First-principles data

[r2SCAN+D3(BJ)] ordered Hf₀.₅Ti₀.₅PtSe₄ in #5: electron effective mass = 0.43 mₑ